First-principles data

Ta (100)/KCl (100) by r2SCAN+rVV10 (remark: this method failed a lab check: work of separation) => work of separation (WoS) 0.375 J/m^2
TiRe (111)/BaMg₂As₂ (0001) by r2SCAN+rVV10 (remark: this method failed a lab check: work of separation) => work of separation (WoS) 2.88 J/m^2
KHoS₂ (0001)/hexagonal BN (0001) by r2SCAN+rVV10 => work of separation (WoS) 0.193 J/m^2, minimum interfacial distance 3.31 Å, interfacial dipole -0.0495 eV
ZrSi₂ (001)/TiTc (110) by r2SCAN+rVV10 => work of separation (WoS) 3.97 J/m^2, minimum interfacial distance 2.35 Å, contact potential V_c -0.168 eV
In (101)/Ag (111) by r2SCAN+rVV10 => work of separation (WoS) 1.55 J/m^2, minimum interfacial distance 2.74 Å, contact potential V_c -0.487 eV
Ti₉Se₂ (010)/Au (110), coincidence cell 2 by r2SCAN+rVV10 => work of separation (WoS) 2.51 J/m^2, minimum interfacial distance 2.57 Å, contact potential V_c -0.981 eV
Ta₃B₂ (110)/cubic TaN (100) by r2SCAN+rVV10 => work of separation (WoS) 4.08 J/m^2, minimum interfacial distance 2.18 Å, contact potential V_c 1.88 eV
Au (100)/Pt₃Ge (101) by r2SCAN+rVV10 => work of separation (WoS) 2.62 J/m^2, minimum interfacial distance 2.62 Å, contact potential V_c -0.201 eV
MgO (100)/KZnF₃ (100) by r2SCAN+rVV10 => work of separation (WoS) 1.71 J/m^2, minimum interfacial distance 2.04 Å, interfacial dipole -0.494 eV
Y₂GeO₅ (201̄)/P (010) by r2SCAN+rVV10 => work of separation (WoS) 0.288 J/m^2, minimum interfacial distance 1.71 Å, interfacial dipole -1.38 eV
Fe₂O₃ (0001)/Cr₂O₃ (0001) by r2SCAN+rVV10 => work of separation (WoS) 3.59 J/m^2, minimum interfacial distance 2.04 Å, interfacial dipole -0.908 eV
Ag (111)/V₂C (110), coincidence cell 2 by r2SCAN+rVV10 => work of separation (WoS) 2.94 J/m^2, minimum interfacial distance 2.53 Å, contact potential V_c 0.709 eV
Mo₂C (101)/Ba₂PbO₄ (112) by r2SCAN+rVV10 (remark: this method failed a lab check: work of separation) => work of separation (WoS) 3.49 J/m^2
MoP (0001)/CuGaTe₂ (110) by r2SCAN+rVV10 (remark: this method failed a lab check: work of separation) => work of separation (WoS) 2.79 J/m^2
Ti₂Se (100)/TiAl₃ (101) by r2SCAN+rVV10 => work of separation (WoS) 2.90 J/m^2, minimum interfacial distance 2.39 Å, contact potential V_c -0.596 eV
Bi(0001) on SnO(001) (litharge structure) by r2SCAN+rVV10 (remark: this method failed a lab check: a work of adhesion's change between two substrates) => interfacial cleavage energy 0.350 J/m^2, work of adhesion W_ad (at most 2γ_metal) 0.346 J/m^2, equilibrium wetting angle θ_eq 83.6 degrees
Th₃N₄ (011̄5)/ZnSnF₆ (112̄0) by r2SCAN+rVV10 => work of separation (WoS) 1.55 J/m^2, minimum interfacial distance 1.86 Å, interfacial dipole -2.47 eV
NaMgF₃ (010)/Ta₃N₅ (110) by r2SCAN+rVV10 => work of separation (WoS) 0.962 J/m^2, minimum interfacial distance 2.04 Å, interfacial dipole -0.939 eV
HfTe₅ (010)/Bi₄O₇ (010) by r2SCAN+rVV10 (remark: this method failed a lab check: work of separation) => work of separation (WoS) 0.243 J/m^2
ZnTe (100)/orthorhombic perovskite BaTiO₃ (100) by r2SCAN+rVV10 => work of separation (WoS) 0.645 J/m^2, minimum interfacial distance 2.06 Å, interfacial dipole 0.933 eV
SrSiO₃ (101̄)/TaON (111) by r2SCAN+rVV10 => work of separation (WoS) 1.12 J/m^2, minimum interfacial distance 2.00 Å, interfacial dipole -1.06 eV
P4/nmm CuMnAs(100) on I4/mmm Bi2O2Se(101) by r2SCAN+rVV10 (remark: this method failed a lab check: work of separation) => work of separation (WoS) 0.788 J/m^2
Ni₅Ge₃ (001)/BP (111)B by r2SCAN+rVV10 (remark: this method failed a lab check: work of separation) => work of separation (WoS) 3.21 J/m^2
ThO₂ (110)/GaP (110) by r2SCAN+rVV10 => work of separation (WoS) 1.38 J/m^2, minimum interfacial distance 1.96 Å, interfacial dipole -3.26 eV
Mo₂B (001)/K₂Te (110) by r2SCAN+rVV10 (remark: this method failed a lab check: work of separation) => work of separation (WoS) 1.09 J/m^2
SrAg₅ (101̄0)/Co₂Al₉ (001) by r2SCAN+rVV10 => work of separation (WoS) 1.99 J/m^2, minimum interfacial distance 2.49 Å, contact potential V_c -0.173 eV
Sc₅Ge₃ (0001)/Cu (100), coincidence cell 2 by r2SCAN+rVV10 => work of separation (WoS) 2.88 J/m^2, minimum interfacial distance 2.35 Å, contact potential V_c -1.91 eV
Ge₂ON₂ (100)/MoSe₂ (0001) by r2SCAN+rVV10 => work of separation (WoS) 0.363 J/m^2, minimum interfacial distance 2.51 Å, interfacial dipole 2.87 eV
Pt (111)/La-terminated X1 oxyorthosilicate-structured La₂SiO₅ (010) by r2SCAN+rVV10 (remark: this method failed a lab check: a work of adhesion's change between two substrates) => interfacial cleavage energy 1.12 J/m^2, work of adhesion W_ad (at most 2γ_metal) 1.12 J/m^2, equilibrium wetting angle θ_eq 118 degrees
P63/mmc WS2(0001) on P42/mnm SnO2(101) by r2SCAN+rVV10 => work of separation (WoS) 0.446 J/m^2, minimum interfacial distance 2.90 Å, interfacial dipole -0.642 eV
BaAg₂ (121)/cubic TaN (100) by r2SCAN+rVV10 => work of separation (WoS) 1.21 J/m^2, minimum interfacial distance 2.39 Å, contact potential V_c -0.431 eV
NdSb (100)/body-centered cubic W (100) by r2SCAN+rVV10 => work of separation (WoS) 3.59 J/m^2, minimum interfacial distance 2.89 Å, contact potential V_c -0.508 eV